compound & space group & system & functional & result \\
\hline
NbTi$_3$O$_8$ & C2/m & -1.2% strain applied along the [100] axis & PBE & maximum spin magnetic moment on a single atom 0.105 μB; strain energy per atom 0.680 meV per atom; uniaxial stress σ (positive in tension) -1.599 GPa \\
Cu$_3$Zn$_3$OS$_5$ & P3m1 & - & LDA & calculated E$_g$ 0.0 eV \\